Simulation summary

At the r²SCAN+rVV10//rev-vdW-DF2 level, the reaction MoO(OH)* → Mo(OH)* + O* on Mo/N-terminated β-Mo2N(001) (remark: the same calculation in rev-vdW-DF2 missed its lab check) shows an activation barrier relative to the adsorbed reactant of 2.01 eV.
According to DFT (r2SCAN), La–Y co-doped polar o-phase ZrO₂ (Pca2_1) with La on 6.25% and Y on 6.25% of cation sites, compensated by vacancies on 3.12% of O sites (unstressed, disorder represented by a single Zr₂₈La₂Y₂O₆₂ quasirandom cell) (remark: not checked against measurements; the polar phase is strongly distorted) has a mean optical dielectric constant of 4.88.
According to optB88-vdW//rev-vdW-DF2, the decomposition of adsorbed Ta(CH₃C(CH₂)CH₃)Br₄ into adsorbed TaBr₄ and adsorbed CH₃C(CH₂)CH₃ on the Al-terminated (110) surface of Al₃Ta (remark: the same calculation in rev-vdW-DF2 missed its lab check) has an activation barrier relative to the adsorbed reactant of 0.38 eV.
According to LC-ωPBE-D3(BJ)/SMD//B3LYP-D4 with no outer waters, the binding of C₄H₂O₄²⁻ to [Co(H₂O)₆]²⁺ yielding [Co(C₄H₂O₄)(H₂O)₅] + H₂O in aqueous solution (ligand, in any protonation state: maleate) (remark: the same calculation in ωB97M-V/SMD missed its lab check; the method's mean absolute error on like measurements is 8.8 log units) has a log K for binding at 25 °C of 10.5.
According to r²SCAN+rVV10 on r²SCAN geometries, a single interstitial Cu atom in a-HfO₂ (charge state +1, EF at midgap, averaged over the lowest-energy site of each cell) (remark: not checked against measurements; a learned potential made the glass; the glass settled further in some cells) has an E_sol (ref. bulk Cu) of 0.75 eV and an E_sol (ref. free Cu atom) of -3.38 eV.
According to ωB97X-D3(BJ), gaseous AlF3(NCMe)⁺ (doublet, cation of: (acetonitrile)trifluoroaluminium) has a shortest central atom–ligand distance d(Al–F) of 1.615 Å, a longest Al–F distance from the central atom to a ligand of 1.741 Å, an Al–N distance of 1.876 Å, a smallest F–Al–F valence angle of 70 deg, a widest angle at aluminum between two Al–F bonds of 126 deg and a smallest F–Al–N bond angle of 108 deg.
According to DFT (r2SCAN), an interstitial H atom neighboring an Al vacancy in theta-alumina in C2/m (minimum-energy configuration at every charge state) (remark: not checked against measurements) has a charge-state transition level (−/2−) referenced to the VBM of 1.14 eV, a d(ET − EV)/dp, -1/-2 level of 7 meV/GPa and a d[EC − ε(-1/-2)]/dP of 38 meV/GPa.
According to r²SCAN-D4//ωB97X-D3(BJ), the reaction Ga(C₂H₅)₃(g) + SiH₄(g) → Ga(C₂H₅)₂(SiH₃)(g) + C₂H₆(g) (remark: not checked against measurements) has a heat of reaction ΔH at 298 K of -37.6 kJ mol⁻¹.
According to ωB97X-D3(BJ), gaseous WSCl2⁺ (doublet, cation of: dichlorosulfidotungsten) has a mode 1 harmonic frequency (6 modes sorted low to high) of 54 cm⁻¹, a mode 2 harmonic frequency (6 modes sorted low to high) of 127 cm⁻¹, a mode 3 harmonic frequency (6 modes sorted low to high) of 163 cm⁻¹, a mode 4 harmonic frequency (6 modes sorted low to high) of 468 cm⁻¹, a mode 5 harmonic frequency (6 modes sorted low to high) of 494 cm⁻¹ and a mode 6 harmonic frequency (6 modes sorted low to high) of 641 cm⁻¹.
According to r²SCAN+rVV10//rev-vdW-DF2, HCOO adsorbed on Ni(111) (periodic surface cell of 0.85 square nanometres) (remark: not checked against measurements; a forced packing, past saturation; its magnetic state may differ from rev-vdW-DF2's) has a mean energy of formation per adspecies at a surface density of 10.6 nm⁻², relative to H₂O(g), CH₄(g) and H₂(g) of 1.76 eV.
According to HSE06+rVV10 on r²SCAN+rVV10 geometries, Rh adatom on free-standing N-doped monovacancy graphene, with the 3 atoms around the C vacancy replaced by N (remark: the same calculation in r2SCAN+rVV10 missed its lab check) has an E_ads at the most favorable site, referenced to the isolated atom, positive for binding of 4.01 eV, a penetration transition-state energy vs. free atom of -1.07 eV, a most favorable site energy, adatom on the perfect sheet as reference of -2.74 eV and an energy relative to an adatom on the pristine sheet at the transition state for passing through of 0.21 eV.
At the rev-vdW-DF2 level, the surface reaction IrF₅_ads → IrF₄_ads + F_ads on IrAl(110), Al/Ir termination (remark: this method missed its lab check) shows an activation barrier relative to the adsorbed reactant of 0.31 eV.
At the RPBE//r²SCAN+rVV10 level, the etch step (*O)2SiF2 + H(g) → (*O)SiF2• + *OH (H• breaking the Si-O back bond, from the O side; once the site has reacted with 1 HF) on amorphous SiO2 with 4.1 OH per nm² (at a site with one Si that starts bonded to F at 1.57, F at 1.58, O at 1.60 and O at 1.61 Å, whose 1.61 Å bond breaks, 1.45 nm² cell) (remark: r2SCAN+rVV10 missed its lab check on barriers; a lower path may exist; one patch of a glass that a learned potential made; one site of one small amorphous model; semilocal DFT tends to lower or remove radicals' barriers; the surface is metastable, as it has a lower form) shows an activation energy from the adsorbed state of 1.39 eV, an ETS (relative to separated reactants) of 1.45 eV, an Ea (reverse) of 1.15 eV and an overall Ea (max. rise from any state to a later state) of 1.45 eV.
At the harmonic transition-state theory on RPBE//rev-vdW-DF2 level, the elementary step MoF₅* + B* → MoF₄* + BF* on Mo(110) (remark: a lower path, on which other bonds change too, may exist) shows a log10 of the forward rate constant in site⁻¹ s⁻¹ at 200 °C and unit coverages of 0.9, a log10 of the forward rate constant in site⁻¹ s⁻¹ at 300 °C and unit coverages of 3.0, a log10 of the forward rate constant in site⁻¹ s⁻¹ at 400 °C and unit coverages of 4.6 and a log10 of the reverse rate constant in s⁻¹ at 300 °C, per site at unit coverages of -6.2.
According to one-shot HSE06 on r²SCAN+rVV10 orbitals and geometries, a Pca2_1 ZrO₂ (100) slab in vacuum (2 cation layers) (polarization along c, fluorine substituted for oxygen 2:1 on both surfaces, 2 O replaced per surface per 26 Å² cell) (remark: not checked against measurements; rough, as the bare film leaves this phase) has an E_sub per substitution of 2 F for one O on the pristine slab, using HF and producing H₂O (negative when energetically favoured) of -1.849 eV.
At the hybrid DFT (HSE06) level, the Si self-interstitial in silicon (minimum-energy configuration at every charge state) shows a defect relaxation volume for q = 0 of 12.5 Å3, a lower bound over defect orientations of the formation energy change per unit tensile biaxial strain in the (001) plane, defect charge 0 of -125 meV/%, a maximum dE_f/dε over defect orientations for biaxial tensile strain in the (001) plane, charge state 0 of -81 meV/%, a dE_f/dε for uniaxial stress ∥ [110] (ε > 0 in tension, q = 0, min. over orientations) of -117 meV/% and a highest slope of formation energy vs. tensile strain among defect orientations, uniaxial stress along [110], charge 0 of 0 meV/%.